Computed values

We ran DFT (r2SCAN) on Mg2GaAl (C2/m) and found that its C46 is -1.3 GPa.